First-principles data

hexagonal niobium mononitride (NbN) (#187), point defect Ti_Nb | r²SCAN (remark: not checked against measurements) | heat of solution of titanium (references: bulk Ti and bulk Nb) -0.55 eV
amorphous multicomponent oxide with In, Ga and Zn cations in a mole ratio of 1:1:4, O atom (bonded to 1 In, 1 Ga and 1 Zn; 3.24 Å from the defect) at interstitial H (charge -1; as H on metal; nearest metals Zn at 1.6 Å, Zn at 1.8 Å, Zn at 2.7 Å, Zn at 3.0 Å and Ga at 3.1 Å) | HSE06 on r2SCAN geometries (remark: such values missed their lab check; a learned potential made the glass; usually not the lowest form at this charge) | C_Q(¹⁷O) 5.00 MHz